First-principles data

When a (001) MgO/ZnO superlattice in the rock-salt structure (1 and 1 cation planes in turn, stress-free) is calculated with HSE06 on r²SCAN+rVV10 geometries (remark: not checked against measurements), the energy relative to 0.5 rock-salt MgO + 0.5 wurtzite ZnO is 125.2 meV per formula unit.